DFT results

Ce2NiPtSn2 (space group Pmc21, no. 26) | r²SCAN | bulk modulus: 86 GPa
Rb2VO3 (space group Cmce), temperature: 300 | Boltzmann equation in r2SCAN+U (remark: without scattering by spins) | r2SCAN+U direction-averaged lattice thermal conductivity κ_L at 300 K: 1.34 W m⁻¹ K⁻¹ | lowest directional κ_L at 300 K (r2SCAN+U, phonon BTE): 1.01 W m⁻¹ K⁻¹ | κ_lat anisotropy ratio (max/min) at 300 K from BTE calculations using r2SCAN with a Hubbard U correction: 1.87
SrBiO3 (space group R3, no. 146) | r2SCAN, without spin-orbit coupling, at 300 K | conduction-band density of states effective mass: 6.27 m₀ | hole DOS mass: 26.99 m₀
FeSi-type RuSi (space group P213) | Boltzmann equation in r2SCAN | r2SCAN Boltzmann-transport lattice thermal conductivity anisotropy (highest/lowest direction) at 300 K: 1.00 | lattice contribution to the thermal conductivity along the least conducting axis at 300 K, calculated by solving the BTE with the r²SCAN functional: 15.96 W m⁻¹ K⁻¹ | mean phonon Γ/ω (r2SCAN, 300 K): 0.7 % | average lattice thermal conductivity at 300 K from the Boltzmann transport equation with r2SCAN: 15.96 W m⁻¹ K⁻¹
Nb2PdSe6 (20-1) surface (space group C2/m, no. 12) | r2SCAN+rVV10 | vacuum work function: 5.35 eV
BaHg2Sn2 (001) surface (space group P4/nmm, no. 129) | r²SCAN | surface formation energy: 0.45 J m-2
La2Mg2Al15 (10-11) surface (space group R-3m, no. 166) | r²SCAN | vacuum work function: 3.84 eV
MgAg6Sn (space group P-6m2, no. 187) | r²SCAN | second-highest principal plasma energy divided by the highest: 0.91 | solar absorptance α_s (flat surface): 19 % | visible light transmission (VLT) at 10 nm film thickness: 31 % | quasi-static Q_LSPR (−ε_1/ε_2) at 633 nm: 1.42 | reflectivity at 633 nm: 78 % | reflectivity difference ΔR between polarisations at λ = 633 nm: 3 points
Mn2V3O8 (space group P63mc, no. 186) | r2SCAN+rVV10 | calculated density: 4.77 g/cm3 | energy relative to competing phases: 27 meV atom⁻¹ | atomization energy per atom: 5.91 eV/atom
YFeCo3B (space group P6/mmm) | r²SCAN | enthalpy of formation: -0.25 eV/atom
Hf5Bi4 (space group I4/m) | r²SCAN | maximum local magnetic moment: 0.45 μB | J_s: 0.10 T | magnitude of the spin polarization at the Fermi level: 17 %
TlTiSbO6 (space group P312), (0001) surface | r2SCAN+U+rVV10 (remark: may be polar) | surface formation energy: 1.76 J m-2
As2TeSe2 (space group R-3m, no. 166) | HSE06 | computed electronic band gap: 0.59 eV; vs lab value: As2TeSe2 (amorphous): optical gap = 1.01 eV (optical absorption edge)
ZrWMo (103) surface (space group Imma, no. 74) | r²SCAN | surface formation energy: 2.90 J m-2
digallium pentatelluride (Ga2Te5) (space group I4/m, no. 87) | r²SCAN | clamped-ion permittivity ε_∞ computed with the r2SCAN functional: 13.10
ThTa2O7 (space group C2/m), (20-1) surface | r2SCAN+rVV10 | VBM depth below vacuum: 7.38 eV
Ga2AlTe3 (space group C2/m, no. 12) | r2SCAN+D4 | bulk modulus: 21 GPa
calcium zirconium borate (CaZr(BO3)2) (space group R-3, no. 148) | G0W0 with spin-orbit coupling | computed electronic band gap: 7.48 eV
Ba6CuAg (space group P-31c, no. 163) | r²SCAN | maximum local magnetic moment: 0.02 μB | J_s: 0.00 T | magnitude of the spin polarization at the Fermi level: 0.00 %
ScIn3S6 (001) surface (space group I41/amd, no. 141) | r2SCAN+rVV10 | surface formation energy: 0.34 J m-2
PbLa2Te4 (space group I-42d, no. 122) | HSE06 | volume per atom: 32.8 Å³/atom
Ba5Bi3F (space group Pnma, no. 62) | r2SCAN+rVV10 | enthalpy of formation: -1.73 eV/atom
MgSnP2 (space group I-42d, no. 122) | HSE06 with spin-orbit coupling where it matters, over all directions | electron effective mass: 0.18 m₀
Pt2InTe3 (space group P-3m1, no. 164) | r²SCAN | calculated density: 9.59 g/cm3 | energy relative to competing phases: -9 meV atom⁻¹ | atomization energy per atom: 3.92 eV/atom | electronic DOS g(E_F): 0.24 per eV per atom
Ga3Te (space group R-3m, no. 166), wavelength: 633, thickness: 10 | PBEsol, for the best-conducting or the mean polarisation | lowest plasmon resonance energy (max-conductivity or avg. polarization): 14.14 eV
Ho3Mg8 (space group R-3m, no. 166) | r2SCAN+rVV10 | average interband ε_2 from 800 to 2500 nm: 37.9 | average C_abs/V of a small sphere in water (λ = 700–1350 nm): 5.2 μm² per μm³ | average C_abs/V of a small sphere in water (λ = 400–700 nm): 17.5 μm² per μm³
Y2PbTe (space group P4/mmm) | r2SCAN+rVV10 | calculated density: 7.13 g/cm3 | energy relative to competing phases: 18 meV atom⁻¹ | atomization energy per atom: 4.78 eV/atom | electronic DOS g(E_F): 0.25 per eV per atom
Zn3Al4Cr2O12 (space group C2/m, no. 12) | r2SCAN+U with the gap of HSE06, with independent particles | 193 nm k value of the film: 0.15 | Re(ñ) of the film at 193 nm: 2.42
zirconium disulfide (ZrS2) (space group P-3m1, no. 164), temperature: 300 | Boltzmann equation in PET-OMAD, on a structure that the potential relaxed and DFT didn't | mean LTC at 300 K (phonon Boltzmann equation, machine-learned force field): 10.88 W m⁻¹ K⁻¹ | largest principal value of the lattice thermal conductivity tensor at 300 K (machine learning interatomic potential, phonon BTE): 15.41 W m⁻¹ K⁻¹ | lowest directional lattice thermal conductivity at 300 K from the Boltzmann transport equation with a machine-learning interatomic potential: 1.84 W m⁻¹ K⁻¹ | max-to-min anisotropy ratio of the phonon thermal conductivity at 300 K from BTE calculations with a machine-learned force field: 8.39 | average lattice thermal conductivity without isotope scattering at 300 K from the Boltzmann transport equation with a machine-learned interatomic potential: 11.06 W m⁻¹ K⁻¹ | avg. phonon linewidth/frequency (300 K, BTE, ML potential): 3.50 %; vs lab value: thermal conductivity = 2.22 W/(m K)
trirutile Cr2WO6 | r2SCAN+U with independent particles and r2SCAN+U's gap, where absorption reaches 1 per μm (remark: by direct transitions alone, 0.62 eV above the indirect gap) | photon energy at which the absorption coefficient reaches 1 μm⁻¹: 2.40 eV
HfWO4 (space group I41/amd, no. 141), temperature: 300 | HSE06 | τ_4ph⁻¹/τ_tot⁻¹ for heat-carrying phonons at T = 300 K (HSE06, Boltzmann equation): 4.6 % | phonon mean-free-path at a normalised accumulated thermal conductivity of 0.5 at 300 K (Peierls–Boltzmann equation, HSE06): 26.9 nm
RuTaO4 (space group Cmmm, no. 65) | r²SCAN | volume per atom: 11.3 Å³/atom